First-principles data

| compound | system | method | workfunction [eV] | experiment |
|---|---|---|---|---|
| NaCl-type YSe(001) surface | 17.1 Å film | optB86b-vdW | 2.85 | - |
| tetragonal WSi$_{2}$(100) surface | 4.8 Å film | WC | 5.03 | WSi2 (I4/mmm): work function = 4.7 eV (300 K) |